First-principles data

## (001) VAl₃O₆ surface (P2₁/m)
r2SCAN+U results
surface energy per unit area: 0.87 J/m2